## rhombohedral CdS [R3m], neutral Cd vacancy (VCd) (site 2 of 3), 24-atom host supercell
r2SCAN+D3(BJ) results
remark: doubtful: the moment doesn't fit the electron count, so bands are partly filled on this k-mesh
total magnetic moment per cell: 1.731 μB
highest spin magnetic moment among all atomic sites: 0.340 μB

## tetragonal Ir$_2$VTiSc [I$\bar{4}$m2]
vdW-DF3-opt2 results
calculated energy band gap: 0.00 eV

## (100)-oriented tetragonal Ga$_4$NPAs$_2$ surface [I$\bar{4}$2m], 8.0 Å thick layer
hybrid DFT (HSE06) results
remark: doubtful: the run may have ended in a false, metastable or unconverged electronic or spin state
calculated energy band gap: 0.00 eV

## tetragonal VBa$_3$O$_5$ [I4/mcm], K-for-Ba substitution (K$_{Ba}$) (10-fold site), 1 in every 12 substituted
DFT (PBEsol) results
substitution energy E$_{sub}$: 0.84 eV

## ReO3-type TiF$_3$, Ru-for-Ti substitution (RuTi), 1 in every 8 substituted
DFT (PBEsol) results
mean density of states in a window of roughly ±0.4 eV centred on E$_F$: 0.475 states/eV per atom
spin polarization ratio near the Fermi energy: 89.29 %
total magnetic moment per cell: 6 μB
highest spin magnetic moment among all atomic sites: 0.774 μB

## Hf2ZrN2 [R3m]
DFT (r2SCAN) results
cell parameter a: 3.218 Å
lattice constant c: 23.45 Å

## monoclinic In$_2$Si$_2$O$_7$ [C2/m]
DFT (LDA) results
calculated largest energy gap near the Fermi level: 2.880 eV
calculated occupied-unoccupied gap: 2.880 eV

## Bi3 Se4 [R-3m, No. 166], aluminum on the bismuth site (site 2 of 2), 1/12 substitution
r2SCAN+rVV10 results
mean density of states in a window of roughly ±0.4 eV centred on E$_F$: 0.409 states/eV per atom

## tetragonal ZnZr$_2$Mg$_2$ [I4/mmm]
DFT (r2SCAN) results
mean density of states in a window of roughly ±0.2 eV centred on E$_F$: 0.648 states/eV per atom

## CuAu-type IrNb, Ca-for-Nb substitution (CaNb), 1 in every 16 substituted
PET-MAD-S 1.6 (machine-learned potential) results
substitution energy E$_{sub}$: 1.46 eV

## (010)-oriented monoclinic Ti$_2$Se$_3$ surface [P2$_1$/m], 3.5 Å thick layer
DFT (r2SCAN) results
electron work function: 4.90 eV

## 1T-NbS$_2$ [P$\bar{3}$m1], vanadium-for-Nb substitution, 1 in every 9 substituted
mBEEF results
mean density of states in a window of roughly ±0.4 eV centred on E$_F$: 0.424 states/eV per atom
spin polarization ratio near the Fermi energy: 1.60 %
highest spin magnetic moment among all atomic sites: 1.970 μB